Calculated properties

Q: What does HISS give for a (001) slab of titanium diselenide in No. 227 (12.6 Å film)?
A: The ionization potential is 5.99 eV.

Task: estimate the rev-vdW-DF2 result for a sheet of BiBr3 in P21/c (2 layers).
Answer: ionization potential 7.25 eV